DFT results

Crystal  Case  Method  Remark  Result
amorphous-phase Ga2O3  Ga atom (bonded to 4 O; 3.71 Å from the defect) at interstitial H (charge +1; as a hydroxyl; nearest metals Ga at 2.4 Å, Ga at 2.4 Å, Ga at 2.6 Å, Ga at 2.7 Å and Ga at 3.4 Å)  HSE06 on r²SCAN geometries  such values missed their lab check; a learned potential made the glass  quadrupole coupling C_Q of ⁷¹Ga 11.2 MHz
amorphous indium-gallium oxide (1:5 In:Ga)  Ga atom (bonded to 5 O; 3.45 Å from the defect) at an O vacancy holding one H (charge +1; as H on metal; the missing O was bonded to 1 In and 2 Ga; nearest metals Ga at 2.0 Å, In at 2.1 Å, Ga at 3.0 Å, Ga at 3.1 Å and Ga at 3.6 Å)  DFT-r2SCAN  such values missed their lab check; a learned potential made the glass  quadrupole coupling C_Q of ⁷¹Ga 12.4 MHz; field-gradient asymmetry η 0.39